compound  system  functional  remark  result
SiHBr3 surface species on a TaSi2(10-12) slab with silicon termination  -  rev-vdW-DF2  -  largest Br-Si bond length inside the adsorbate 2.22 Å; d_Si–H of the adsorbed species 1.48 Å
wurtzite-type AlN with zinc substituted on 16.7% and silicon on 16.7% of the cation sites  (0001) epitaxial film, -2% biaxial strain, alloy modeled by one Al32Zn8Si8N48 SQS  DFT (LDA)  not checked against measurements  longitudinal bulk acoustic wave velocity along the c axis, open circuit 10.61 km s⁻¹
palladium atom replacing platinum in a free-standing 1T-PtS2 monolayer  -  rev-vdW-DF2  such values missed their lab check  charge-state transition level (0/-) referenced to the VBM 1.98 eV; charge-state transition level (0/-) under the CBM -0.22 eV; CTL (0/-1) w.r.t. vacuum -4.58 eV
a 5-atom Rh cluster on α-cristobalite SiO2(101) with 2.4 OSiMe3 and 2.4 OH per nm²  lowest form found, unreacted with the surface  rev-vdW-DF2  the same calculation in r2SCAN+rVV10 missed its lab check; an atom lies within the surface; may include a change of the surface itself; rests on an intact structure that is metastable against reacting with the surface  Eb/n relative to isolated adatoms (positive = attractive) 1.53 eV; adatom detachment energy (one atom, final state an isolated adatom) 2.13 eV